Computed values

AM05 predicts that YCu (Cmcm) has a DOS within ~0.2 eV of EF of 0.860 states/eV per atom and a ⟨vF⟩ of 3.118 10⁵ m/s.

HISS predicts that RuVMo2N2 (No. 38) has a DOS within ~0.2 eV of EF of 0.426 states/eV per atom.

optB88-vdW gives Ba2PtCu (R3m) a DOS within ~0.2 eV of EF of 0.871 states/eV per atom and a ⟨vF⟩ of 3.253 10⁵ m/s.

PBEsol gives MnFe3 (No. 166) (+1.2% axial strain in the [0001] direction) a DOS within ~0.2 eV of EF of 1.217 states/eV per atom, a ⟨vF⟩ of 2.682 10⁵ m/s, a spin polarization near the Fermi level of 50.91 %, a largest single-site spin moment (m_max) of 1.998 μB, a strain energy per atom of 1.653 meV per atom and a uniaxial tensile stress (negative in compression) of 3.788 GPa.

revTPSS gives Nb3MoRu2 (No. 123) (+2% (001) biaxial strain) (remark: doubtful) a DOS within ~0.2 eV of EF of 0.830 states/eV per atom.

r²SCAN gives Y3Au2Ag3 (No. 189) (+1% axial strain in the [11-20] direction) a DOS within ~0.2 eV of EF of 0.551 states/eV per atom, a strain energy per atom of 0.539 meV per atom and a uniaxial tensile stress (negative in compression) of 0.800 GPa.

M11-L gives TiMoTaC3 (P3m1) a DOS within ~0.2 eV of EF of 0.424 states/eV per atom.

PBEsol+SOC gives full-Heusler CrCo2Ge (-1.5% (110) biaxial strain) a DOS within ~0.2 eV of EF of 0.600 states/eV per atom, a largest single-site spin moment (m_max) of 2.075 μB and a maximum absolute local orbital moment of 0.025 μB.

HSE06 predicts that L10 NiFe (+6.75% shear, axes [001] and [110]) has a DOS within ~0.2 eV of EF of 0.440 states/eV per atom, a spin polarization near the Fermi level of -55.94 % and a largest single-site spin moment (m_max) of 3.158 μB. Experimentally, unstrained Fe0.5Ni0.5 (alloy, Fm-3m) has an ordered moment of 2.6 μB (for Fe, neutron diffraction and magnetometry).

HSE06 gives NbAu (No. 123) a DOS within ~0.2 eV of EF of 0.585 states/eV per atom, a ⟨vF⟩ of 6.924 10⁵ m/s, a Voigt–Reuss–Hill shear modulus of 79.57 GPa, a polycrystalline Young's modulus (Hill) of 210.2 GPa, a stiffness matrix element C11 of 290.2 GPa and a stiffness matrix element C12 of 130.6 GPa.

PBEsol predicts that Y2FeC (No. 71) (+0.5% (001) biaxial strain) has a DOS within ~0.2 eV of EF of 0.814 states/eV per atom, a ⟨vF⟩ of 2.883 10⁵ m/s, a spin polarization near the Fermi level of 6.33 %, a largest single-site spin moment (m_max) of 0.897 μB, a strain energy per atom of 0.676 meV per atom and a mean biaxial stress (tension positive) of 1.075 GPa.

HSE06 predicts that CaCoNiSn2 (No. 119) has a DOS within ~0.2 eV of EF of 0.379 states/eV per atom, a spin polarization near the Fermi level of 4.45 % and a largest single-site spin moment (m_max) of 1.834 μB.

rMGGAC gives A15 V3Ir (Pm-3n) (+1.5% shear strain between [110] and [001]) (remark: doubtful: the run may have ended in a false, metastable or unconverged electronic or spin state) a DOS within ~0.2 eV of EF of 0.556 states/eV per atom.

WC predicts that Co2AuSn4 (No. 166) (at p = 2.5 GPa) has a DOS within ~0.2 eV of EF of 0.531 states/eV per atom.

r2SCAN+rVV10 predicts that TiVB2 (Amm2) has a DOS within ~0.2 eV of EF of 0.449 states/eV per atom and a ⟨vF⟩ of 3.827 10⁵ m/s.

HSE06 gives AlAuB4 (P6/mmm) a DOS within ~0.2 eV of EF of 0.099 states/eV per atom.

r²SCAN predicts that CoReAs2 (No. 194) has a DOS within ~0.2 eV of EF of 0.618 states/eV per atom, a Voigt–Reuss–Hill shear modulus of 55.12 GPa, a polycrystalline Young's modulus (Hill) of 150.8 GPa, a stiffness matrix element C11 of 213.8 GPa, a stiffness matrix element C12 of 179.6 GPa and a stiffness matrix element C13 of 151.6 GPa.

PBEsol gives Ga2B2As3Sb (No. 156) (-2% (10-10) biaxial strain) a DOS within ~0.2 eV of EF of 0.170 states/eV per atom, a strain energy per atom of 7.164 meV per atom and a mean biaxial stress (tension positive) of -3.423 GPa.

LDA predicts that MnFeGe (No. 59) has a DOS within ~0.2 eV of EF of 0.716 states/eV per atom, a spin polarization near the Fermi level of -23.53 %, a Voigt–Reuss–Hill shear modulus of 59.86 GPa, a polycrystalline Young's modulus (Hill) of 160.4 GPa, a largest single-site spin moment (m_max) of 2.462 μB and a magneto-crystalline anisotropy energy per atom (positive values indicate an easy axis) of -0.047 meV per atom.

vdW-DF3-opt2 gives Ga2PAs (No. 123) (using the In2PAs cell parameters) (remark: doubtful) a DOS within ~0.2 eV of EF of 0.653 states/eV per atom.

PBEsol predicts that FeAu5 (No. 65) (remark: not the ground state) has a DOS within ~0.2 eV of EF of 0.860 states/eV per atom, a spin polarization near the Fermi level of -68.21 % and a largest single-site spin moment (m_max) of 3.068 μB.

AM05 gives RuCo6Ni (No. 123) a DOS within ~0.2 eV of EF of 1.560 states/eV per atom, a spin polarization near the Fermi level of -24.52 % and a largest single-site spin moment (m_max) of 1.655 μB.

LDA gives YbPt3B2 (No. 191) (remark: doubtful: the average over energy may be far from the value at the Fermi level itself, and can even change the other way) a DOS within ~0.2 eV of EF of 1.758 states/eV per atom.

r²SCAN predicts that VFe2Pt2 (No. 12) (-1% axial strain in the [010] direction) (remark: doubtful) has a DOS within ~0.2 eV of EF of 0.675 states/eV per atom, a spin polarization near the Fermi level of -22.21 % and a largest single-site spin moment (m_max) of 3.000 μB.